DFT results

[DFT (r2SCAN)] CsPrP4O12 in P21: avg. Bader vol. (Cs) = 38.0 Å3, avg. Bader vol. (Pr) = 16.8 Å3, avg. Bader vol. (P) = 2.9 Å3, avg. Bader vol. (O) = 17.0 Å3
[r²SCAN + spin-orbit coupling] VMoSe2S2 in P-6m2: magnetocrystalline anisotropy K = -0.13 MJ/m³, anisotropy energy E_ani = -0.092 meV per magnetic atom, spin magnetization μ₀M = 0.10 T
[DFT (r2SCAN)] KNaEuTaO5 in P4/nmm: main component V_zz of the EFG tensor at K = 2.10 ×10²¹ V/m², (V_xx − V_yy)/V_zz at the K site = 0.00, K quadrupolar coupling constant C_Q (absolute value) = 3.06 MHz, highest K NQR frequency = 1.53 MHz, main component V_zz of the EFG tensor at Na = 0.76 ×10²¹ V/m², (V_xx − V_yy)/V_zz at the Na site = 0.00
[DFT (r2SCAN)] Yb2O2(CN2) in P-3m1: on-site magnetic moment m_Yb = 0.93 Bohr magnetons, on-site magnetic moment m_O = 0.04 Bohr magnetons
[DFT (r2SCAN)] Ba2InF8 in P-1: number of electrons in occupied 2p states per F atom = 5.7, centroid of the occupied F 2p PDOS (E_VBM = 0) = -1.25 eV
[DFT (r2SCAN)] Ra4La2RuSbO12 in R-3m: average volume per atom = 16.4 Å^3/atom
[DFT (r2SCAN)] TaCo in R-3m: DOS at E_F with SOC = 0.85 per eV per atom, cohesive energy with SOC = 6.22 eV/atom
[DFT (r2SCAN)] Mn4Pd4Pt5 in I4/m: main component V_zz of the EFG tensor at Mn = -1.66 ×10²¹ V/m², (V_xx − V_yy)/V_zz at the Mn site = 0.13, Mn quadrupolar coupling constant C_Q (absolute value) = 13.2 MHz, highest Mn NQR frequency = 3.96 MHz, main component V_zz of the EFG tensor at Pd = 2.47 ×10²¹ V/m², (V_xx − V_yy)/V_zz at the Pd site = 0.86
[DFT (r2SCAN)] Hf2Zr8Ti in C2/m: Hf 5d contribution to N(E_F) in states per eV per Hf atom = 0.91, Zr 4d contribution to N(E_F) in states per eV per Zr atom = 0.97, Ti 3d contribution to N(E_F) in states per eV per Ti atom = 0.56
[DFT (r2SCAN)] DyHfF7 in P21: ΔE(VB1–VB2) = 0.00 eV
[r²SCAN+U+rVV10] Mn3SnBr8 in R-3m: electron density-of-states effective mass = 5.8 m₀, electron effective density of states (Nc) at 300 K = 3.5e+20 cm⁻³, energy of the next same-spin conduction band above the lowest conduction band = 0.00 eV, effective hole mass = 2.0 m₀, m_h* (DOS) = 6.2 m₀, effective density of states in the valence band at 300 K = 3.9e+20 cm⁻³
[DFT (r2SCAN)] BaEuCu2S2F2 in P4mm: ΔH_f = -2.26 eV/atom
[r²SCAN+rVV10] Cu2TeI4 in I4/m: ΔE(VB1–VB2) = 0.05 eV
[DFT (r2SCAN)] LaYPt2 in Amm2: CIELAB lightness L* = 72, CIELAB a* = -4, b* coordinate in CIELAB colour space = -4, C*_ab = 6
[DFT (r2SCAN)] Pd8AuSb2 in C2/m, Mössbauer hyperfine parameters of 121Sb: antimony isomer shift referenced to InSb = 1.13 mm/s, nuclear quadrupole coupling constant of antimony = 3.87 mm/s, main component V_zz of the EFG tensor at Sb = -8.82 ×10²¹ V/m², (V_xx − V_yy)/V_zz at the Sb site = 0.85
[r²SCAN+rVV10] mercury(I) nitrite (HgNO2) in P21/c: calculated electronic band gap = 2.20 eV
[DFT (r2SCAN)] La3Ag3Zn8 in Immm: minimum Zn–Zn interatomic distance = 2.53 Å, minimum Ag–Zn interatomic distance = 2.65 Å, minimum La–Zn interatomic distance = 3.13 Å
[DFT (r2SCAN)] NbPd2Pt3 in P21/m: Fermi-level density of states = 0.54 per eV per atom
[DFT (r2SCAN)] Pu3BiH3 in Pm-3n: Pu 6d contribution to N(E_F) in states per eV per Pu atom = 0.20, Pu 5f contribution to N(E_F) in states per eV per Pu atom = 2.07, Bi 6s contribution to N(E_F) in states per eV per Bi atom = 0.005, Bi 6p contribution to N(E_F) in states per eV per Bi atom = 0.086, H 1s contribution to N(E_F) in states per eV per H atom = 0.006
[DFT (r2SCAN)] MnBPO in Pmc21: avg. Bader vol. (Mn) = 13.0 Å3, avg. Bader vol. (B) = 3.8 Å3, avg. Bader vol. (P) = 20.9 Å3, avg. Bader vol. (O) = 12.2 Å3
[DFT (r2SCAN)] SrAg3Sn in Cm: reflectance at 450 nm = 62 %, reflectance at 550 nm = 66 %, reflectance at 633 nm = 63 %, reflectance at 650 nm = 62 %
[DFT (r2SCAN)] Sc2RuAl in P4/mmm: Ru quadrupolar coupling constant C_Q (absolute value) = 45.2 MHz, highest Ru NQR frequency = 13.6 MHz, main component V_zz of the EFG tensor at Al = -0.24 ×10²¹ V/m², (V_xx − V_yy)/V_zz at the Al site = 0.00, Al quadrupolar coupling constant C_Q (absolute value) = 0.855 MHz, highest Al NQR frequency = 0.256 MHz
[DFT (r2SCAN)] La3Pt2Zn2Ge4 in Immm: CIELAB lightness L* = 75, CIELAB a* = -4, b* coordinate in CIELAB colour space = -1, C*_ab = 4
[DFT (r2SCAN)] LiSbS2 in R-3: average volume per atom = 22.2 Å^3/atom
[DFT (r2SCAN)] La2Ru12Si7 in P-6: number of electrons in occupied 3p states per Si atom = 2.6, occupied Si 3p band centre relative to E_F = -3.83 eV
[DFT (r2SCAN)] Sr2Pb3 in P4/mbm: wavelength of the reflectance dip = 440 nm, dip reflectivity R_dip = 45 %
[DFT (r2SCAN)] BaFe4Sb12 in Im-3: Fermi-level density of states = 0.33 per eV per atom
[DFT (r2SCAN)] La8Zn2Al in C2/m: ρ × λ (worst axis) = 28.2 ×10⁻¹⁶ Ω m²
[DFT (r2SCAN)] Ti3Ta2Nb7 in Immm: CIELAB lightness L* = 76, CIELAB a* = 5, b* coordinate in CIELAB colour space = 1, C*_ab = 5
[r²SCAN+rVV10] Cs2ZnTeS in P21/m: effective mass of electrons along the crystallographic b axis = 0.17 m₀, effective electron mass along a* = 0.38 m₀, m_e* along c = 0.67 m₀
[DFT (r2SCAN)] Sr2Pd4InSi3 in P-4m2: elastic stiffness constant C11 = 146 GPa, elastic stiffness constant C12 = 57.8 GPa, elastic stiffness constant C13 = 88.3 GPa, elastic stiffness constant C33 = 132 GPa, elastic stiffness constant C44 = 41.6 GPa, elastic stiffness constant C66 = 28.2 GPa
[r²SCAN+rVV10] TiOS in P21/m: effective mass m_n* for electrons 3° away from the a axis = 1.4 m₀, effective mass of electrons along the crystallographic b axis = 1.7 m₀, electron m* at 3° relative to the a–b plane normal = 13 m₀